Calculated properties

IrAgSn4 (P4/mmm) was studied in PET-OMat-S (machine-learned potential), where its largest normal-mode wavenumber at the simulation cell's Brillouin-zone center equals 154.1 cm⁻¹.

Nb2Ru3 (I4/mmm) was studied in PET-OMat-S (machine-learned potential), where its largest normal-mode wavenumber at the simulation cell's Brillouin-zone center equals 254.2 cm⁻¹.

Within revPBE0, Ba2SeS (P4/mmm) is found to have a largest normal-mode wavenumber at the simulation cell's Brillouin-zone center of 174.6 cm⁻¹.

Hf2SSe2Te (Pm) was studied in rVV10, where its largest normal-mode wavenumber at the simulation cell's Brillouin-zone center equals 274.5 cm⁻¹.

Within EAM (force field), Ti3Co2Ag (P4/mmm) (remark: doubtful: it relaxed to a cell whose proportions differ from the given one's by over 8%) is found to have a largest normal-mode wavenumber at the simulation cell's Brillouin-zone center of 310.8 cm⁻¹.

Within DFT-HSE06, CuAgCdGeS3Se (P1) is found to have a largest normal-mode wavenumber at the simulation cell's Brillouin-zone center of 374.1 cm⁻¹ and an excess enthalpy over a mechanical mixture of Cm Ag2CdGeS3Se and Cm Cu2CdGeS3Se of 3.575 meV/atom.

BaSrTiSe4 (P21/m) was studied in DFT-HSE06, where its largest normal-mode wavenumber at the simulation cell's Brillouin-zone center equals 378.5 cm⁻¹.

LiCu2VS3Se (Cm) was studied in DFT-HSE06, where its largest normal-mode wavenumber at the simulation cell's Brillouin-zone center equals 485.6 cm⁻¹ and its excess enthalpy over a mechanical mixture of R3m Cu3VS3Se and R3m Li3VS3Se equals -3.955 meV/atom.

Within PET-OMat-S (machine-learned potential), Pb4SnS3TeSe (Imm2) is found to have a largest normal-mode wavenumber at the simulation cell's Brillouin-zone center of 208.5 cm⁻¹.

Within DFT-r2SCAN, Mg2SeS3 (Pm) is found to have a largest normal-mode wavenumber at the simulation cell's Brillouin-zone center of 489.8 cm⁻¹ and an excess enthalpy over a mechanical mixture of R-3m MgSe2 and R-3m MgS2 of 14.79 meV/atom.

Ag2O (P42/mnm) was studied in MACE-MPA-0 (machine-learned potential), where its largest normal-mode wavenumber at the simulation cell's Brillouin-zone center equals 376.4 cm⁻¹.

PbSe (I4/mmm) was studied in rVV10, where its largest normal-mode wavenumber at the simulation cell's Brillouin-zone center equals 127.7 cm⁻¹.

Within DFT-r2SCAN, SrCaW2O8 (I-4) is found to have a largest normal-mode wavenumber at the simulation cell's Brillouin-zone center of 932.4 cm⁻¹ and an excess enthalpy over a mechanical mixture of I41/a SrWO4 and I41/a CaWO4 of 8.438 meV/atom.

GeO2 (I-42d) was studied in DFT-r2SCAN, where its largest normal-mode wavenumber at the simulation cell's Brillouin-zone center equals 943.8 cm⁻¹.

BaAg2GeSi (Fmm2) was studied in PET-OMAD-S (machine-learned potential), where its largest normal-mode wavenumber at the simulation cell's Brillouin-zone center equals 287.2 cm⁻¹.

Na6Al2AsP3 (Cm) was studied in DFT-r2SCAN, where its largest normal-mode wavenumber at the simulation cell's Brillouin-zone center equals 403.7 cm⁻¹ and its excess enthalpy over a mechanical mixture of Ibam Na3AlAs2 and Ibam Na3AlP2 equals 0.764 meV/atom.

Zn2Hg2SSeTe2 (Fmm2) was studied in DFT-r2SCAN, where its largest normal-mode wavenumber at the simulation cell's Brillouin-zone center equals 256.8 cm⁻¹ and its excess enthalpy over a mechanical mixture of I-42m Hg4SSeTe2 and I-42m Zn4SSeTe2 equals 14.13 meV/atom.

Within MACE-MPA-0 (machine-learned potential), theta-MnN (I4/mmm) (-3% uniaxial strain along [110]) (remark: doubtful) is found to have a largest normal-mode wavenumber at the simulation cell's Brillouin-zone center of 371.9 cm⁻¹, an E_strain of 4.196 meV/atom and a uniaxial normal stress (compression negative) of -5.207 GPa.

Ag2FeVS4 (Amm2) (on the lattice of Ag2FeSnS4) was studied in DFT-PBEsol, where its largest normal-mode wavenumber at the simulation cell's Brillouin-zone center equals 363.6 cm⁻¹ and its largest single-site spin moment (m_max) equals 3.131 Bohr magnetons.

Sc2SnGeO7 (Cm) was studied in DFT-HSE06, where its largest normal-mode wavenumber at the simulation cell's Brillouin-zone center equals 988.0 cm⁻¹.

Within DFT-r2SCAN, LiFeCl4 (Cmmm) (remark: doubtful: it relaxed to a cell whose proportions differ from the given one's by over 8%) is found to have a largest normal-mode wavenumber at the simulation cell's Brillouin-zone center of 352.8 cm⁻¹ and a largest single-site spin moment (m_max) of 4.023 Bohr magnetons.

AlTaO4 (I41md) was studied in DFT-PBEsol, where its largest normal-mode wavenumber at the simulation cell's Brillouin-zone center equals 871.2 cm⁻¹.

MgHg2Se3 (Cm) was studied in PET-OMat-S (machine-learned potential), where its largest normal-mode wavenumber at the simulation cell's Brillouin-zone center equals 267.4 cm⁻¹.

SrSnO3 (Cmcm) was studied in rigid-ion Morse (force field), where its largest normal-mode wavenumber at the simulation cell's Brillouin-zone center equals 751.3 cm⁻¹.

Cd2ZnSeS2 (Cmc21) was studied in DFT-PBEsol, where its largest normal-mode wavenumber at the simulation cell's Brillouin-zone center equals 306.7 cm⁻¹.

Within MACE-MPA-0 (machine-learned potential), NbAg2 (P6/mmm) is found to have a largest normal-mode wavenumber at the simulation cell's Brillouin-zone center of 185.7 cm⁻¹.

Within SevenNet-0 (machine-learned potential), Y2HfZrSb2 (Immm) is found to have a largest normal-mode wavenumber at the simulation cell's Brillouin-zone center of 156.8 cm⁻¹ and an excess enthalpy over a mechanical mixture of I4/mmm YZrSb and I4/mmm YHfSb of -0.837 meV/atom.

Within MACE-MPA-0 (machine-learned potential), CdHgSn2Se2 (Pm) is found to have a largest normal-mode wavenumber at the simulation cell's Brillouin-zone center of 145.0 cm⁻¹.

Within rVV10, GaOCl (Pmmn) is found to have a largest normal-mode wavenumber at the simulation cell's Brillouin-zone center of 695.5 cm⁻¹.

Cs2Rb2Br3I (Cmmm) was studied in BEEF-vdW, where its largest normal-mode wavenumber at the simulation cell's Brillouin-zone center equals 86.46 cm⁻¹ and its excess enthalpy over a mechanical mixture of Cmmm Rb4Br3I and Cmmm Cs4Br3I equals 6.413 meV/atom.

Cu2CoCrO4 (C2/m) (-2.4% biaxial strain in the (001) plane) was studied in PET-OMat-S (machine-learned potential), where its largest normal-mode wavenumber at the simulation cell's Brillouin-zone center equals 718.4 cm⁻¹, its E_strain equals 8.832 meV/atom and its mean in-plane stress σ∥ (positive = tensile) equals -5.699 GPa.

HfZrS4 (P2/m) was studied in HSE06+D3(BJ), where its largest normal-mode wavenumber at the simulation cell's Brillouin-zone center equals 363.7 cm⁻¹ and its excess enthalpy over a mechanical mixture of R-3m HfS2 and R-3m ZrS2 equals 0.632 meV/atom.